Calculated properties

Q: What does DFT-PBEsol give for the tetragonal MgLaPt (100) surface (P4/nmm) (4.2 Å thick film)?
A: The density of states N(E) averaged over approximately E_F ± 0.2 eV is 0.733 states/eV per atom.

Task: estimate the DFT-PBEsol result for a neutral Ge vacancy (8-fold site) in BaMg4Ge3 (P4/mmm) (32-atom cell).
Answer: density of states N(E) averaged over approximately E_F ± 0.4 eV 0.269 states/eV per atom